First-principles data

[MACE-MPA-0 (machine-learned potential)] Si4CGe3 [Cm]: formation enthalpy = 0.21 eV per atom
[HSE06+D3(BJ)] Ga2TeSe4 [C2/m]: bulk modulus K = 28 GPa
[r2SCAN] Zr4ZnC2Bi [P-6m2], Zr_Bi^0, 32-atom cell: electronic DOS in a window of about ±0.4 eV centered on the Fermi energy = 0.620 states/eV per atom
[r2SCAN] ScHCl [R-3m]: electronic DOS in a window of about ±0.4 eV centered on the Fermi energy = 0.247 states/eV per atom
[r2SCAN] Ag5Al3 [P-4m2]: electronic DOS in a window of about ±0.4 eV centered on the Fermi energy = 0.251 states/eV per atom
[PBEsol] (100) Ba2LaRh surface [P4/nmm], 12.3 Å film: γ_surf = 0.63 J/m2
[LDA] Sb2SeTe2 [P2/m], 2D sheet, 2 layers: VBM depth below vacuum = 5.16 eV
[HSE06] FeW15B8 [Imm2]: electronic DOS in a window of about ±0.4 eV centered on the Fermi energy = 0.377 states/eV per atom, spin polarization around the Fermi energy = -2.63 %, largest single-site spin moment (m_max) = 3.040 μ_B
[PBEsol] MgScCu2Ga2 [P-3m1], (11-20) surface, 6.4 Å film: γ_surf = 1.55 J/m2
[PBEsol] Ca4Mg3 [R-3], neutral Ca vacancy (next to 2 Ca and 6 Mg), 28-atom cell, Ca-rich: formation energy E_f = 0.78 eV
[PBEsol] (100) ordered Mg0.75Zn0.25O surface [Imm2], 8.7 Å film: VBM depth below vacuum = 5.17 eV
[r2SCAN] TiSn3S4Te4 [C2/m]: electronic DOS in a window of about ±0.4 eV centered on the Fermi energy = 0.336 states/eV per atom
[r2SCAN-L] Cd4P7Te [P1], close pair (remark: doubtful: it includes the strain energy of another functional's geometry): pair interaction energy (negative = attractive) = -1.527 eV
[HSE06] (110) V2Sn surface [I4/mmm], 11.4 Å film: electronic DOS in a window of about ±0.2 eV centered on the Fermi energy = 0.532 states/eV per atom
[PBEsol] (010) LuH2O2Cl surface [P2_1/m], 5.2 Å film: VBM depth below vacuum = 7.14 eV
[PET-OMat-S (machine-learned potential)] Zr4SnC2Sb [P-6m2]: bulk modulus K = 127 GPa